At the r2SCAN level, an In atom (bonded to 5 O and 1 H; to 5 O without the defect; 2.34 Å from the defect) at interstitial H (charge -1; as H on metal; nearest metals Ga at 1.7 Å, In at 2.3 Å, Ga at 2.5 Å, Ga at 2.6 Å and Zn at 3.1 Å) in a-InGaZnO4 obtained at a quenching rate of 270 K ps⁻¹ (remark: such values missed their lab check, which had only other elements; a learned potential made the glass; usually not the lowest form at this charge) shows a QCC C_Q for In-115 of -115 MHz and a η (EFG) of 0.78.